Formula; Symmetry; System; Theory; Remark; Result
yttrium diboride (YB2); Cmcm, no. 63; -; HSE; -; D(E) averaged from about 0.2 eV below to about 0.2 eV above EF 0.283 states/eV per atom
AlGaIn2Sb4; P3m1, no. 156; -; WC; -; D(E) averaged from about 0.2 eV below to about 0.2 eV above EF 0.034 states/eV per atom
AlTa5; Cmmm, no. 65; -; rev-vdW-DF2; -; D(E) averaged from about 0.2 eV below to about 0.2 eV above EF 0.951 states/eV per atom
PdHf; P21/m, no. 11; -; optB86b-vdW; -; "D(E) averaged from about 0.2 eV below to about 0.2 eV above EF 0.656 states/eV per atom; avg. Fermi velocity vF 3.003 10⁵ m/s"
In4Sn; C2/m; +1.5% biaxial strain in the (001) plane, other dimensions held; r²SCAN; -; "D(E) averaged from about 0.2 eV below to about 0.2 eV above EF 0.435 states/eV per atom; E(ε) − E(0) 3.629 meV per atom; average of the two in-plane principal stresses (tension taken as positive) 1.389 GPa"
La2MgSr; Fm-3m, no. 225; -; optB88-vdW; -; "D(E) averaged from about 0.2 eV below to about 0.2 eV above EF 1.045 states/eV per atom; avg. Fermi velocity vF 3.238 10⁵ m/s"
tantalum monosulfide (TaS); I41md, no. 109; -; optB86b-vdW; -; "D(E) averaged from about 0.2 eV below to about 0.2 eV above EF 0.491 states/eV per atom; avg. Fermi velocity vF 5.131 10⁵ m/s"
Zr3WSi3Ge; Pm, no. 6; in the WTi3Si3Ge lattice; LDA; -; D(E) averaged from about 0.2 eV below to about 0.2 eV above EF 0.540 states/eV per atom
AlBNP; Pmm2, no. 25; -; GGA-PBEsol; -; "D(E) averaged from about 0.2 eV below to about 0.2 eV above EF 0.169 states/eV per atom; avg. Fermi velocity vF 8.482 10⁵ m/s; directionally averaged bare plasma frequency 5.646 eV; direction-averaged ρλ 14.53 10⁻¹⁶ Ω m²"
AlNi2Mg; P4/mmm, no. 123; +2.25% [110] uniaxial strain, lateral dimensions fixed; mBEEF; -; "D(E) averaged from about 0.2 eV below to about 0.2 eV above EF 0.530 states/eV per atom; avg. Fermi velocity vF 5.027 10⁵ m/s; E(ε) − E(0) 5.132 meV per atom; uniaxial tensile stress (negative in compression) 5.443 GPa"
Pb2CsRbAs2; C2/m, no. 12; -; LDA; -; "D(E) averaged from about 0.2 eV below to about 0.2 eV above EF 0.036 states/eV per atom; modulus of rigidity (Hill average) 15.85 GPa; polycrystalline Young's modulus (Hill) 40.41 GPa; single-crystal elastic constant C11 56.76 GPa; single-crystal elastic constant C12 17.26 GPa; single-crystal elastic constant C13 20.35 GPa"
Au2Pt3; R-3m, no. 166; shear strain of +1.5% between the [11-20] and [0001] directions; r²SCAN; -; "D(E) averaged from about 0.2 eV below to about 0.2 eV above EF 0.928 states/eV per atom; E(ε) − E(0) 0.276 meV per atom; τ_shear 0.383 GPa"
W2VZrN2; Amm2, no. 38; in the ZrTiW2N2 lattice; optPBE-vdW; -; D(E) averaged from about 0.2 eV below to about 0.2 eV above EF 0.677 states/eV per atom
MnP-type tungsten phosphide; -; -1% biaxial strain parallel to (010); r²SCAN; -; "D(E) averaged from about 0.2 eV below to about 0.2 eV above EF 0.361 states/eV per atom; E(ε) − E(0) 4.672 meV per atom; average of the two in-plane principal stresses (tension taken as positive) -5.147 GPa"
Ag4ScY; C2/m, no. 12; -; r2SCAN+SOC; -; D(E) averaged from about 0.2 eV below to about 0.2 eV above EF 0.380 states/eV per atom
Ir2MoTa; I-4m2, no. 119; -; r²SCAN; -; "D(E) averaged from about 0.2 eV below to about 0.2 eV above EF 0.830 states/eV per atom; avg. Fermi velocity vF 4.147 10⁵ m/s"
Cu2CoSrO4; P4/mmm, no. 123; -; GGA-PBEsol; -; "D(E) averaged from about 0.2 eV below to about 0.2 eV above EF 0.714 states/eV per atom; spin polarisation near the Fermi level -77.44 %; maximum atom-resolved spin moment 1.278 μ_B"
CuAg2Mo; I4/mmm, no. 139; -; LDA; -; "D(E) averaged from about 0.2 eV below to about 0.2 eV above EF 0.980 states/eV per atom; avg. Fermi velocity vF 2.252 10⁵ m/s"
MoB; I41/amd; +0.8% biaxial strain in the (100) plane; r²SCAN; -; "D(E) averaged from about 0.2 eV below to about 0.2 eV above EF 0.325 states/eV per atom; E(ε) − E(0) 2.619 meV per atom; average of the two in-plane principal stresses (tension taken as positive) 5.042 GPa"
TiGeSi; P4/mmm, no. 123; -; HISS+SOC; -; D(E) averaged from about 0.2 eV below to about 0.2 eV above EF 0.459 states/eV per atom
delafossite CoPtO2; -; -1.2% biaxial strain parallel to (0001); vdW-DF-cx; doubtful: the average over energy may be far from the value at the Fermi level itself, and can even change the other way; D(E) averaged from about 0.2 eV below to about 0.2 eV above EF 0.240 states/eV per atom
Cd3Ni2; P-3m1, no. 164; -; HSE; -; D(E) averaged from about 0.2 eV below to about 0.2 eV above EF 0.382 states/eV per atom
Mo2AsP; Imm2, no. 44; -; HSE; -; "D(E) averaged from about 0.2 eV below to about 0.2 eV above EF 0.458 states/eV per atom; avg. Fermi velocity vF 4.747 10⁵ m/s"
TiAgGa2; P4/mmm; -; optB86b-vdW; -; "D(E) averaged from about 0.2 eV below to about 0.2 eV above EF 0.455 states/eV per atom; avg. Fermi velocity vF 4.733 10⁵ m/s"